Computed values

r2SCAN+U run on Rb2FeI3Br (P2) finished: volume per atom = 52.7 Å³/atom
r²SCAN run on rhombohedral YThW2N6 (yttrium thorium tungsten nitride) (R32, rhombohedral) finished: volume per atom = 12.2 Å³/atom
r²SCAN run on rhombohedral YAl3C3 (yttrium aluminum carbide) (R3m, rhombohedral) finished: volume per atom = 12.6 Å³/atom
PBE0 run on rhombohedral Ba2BeWO6 (barium beryllium tungsten oxide) (R3m, rhombohedral) finished: volume per atom = 14.1 Å³/atom